Computed values

Nb3InN4 (Pm-3m) / PET-OMAD-S (machine-learned potential) / K0 237 GPa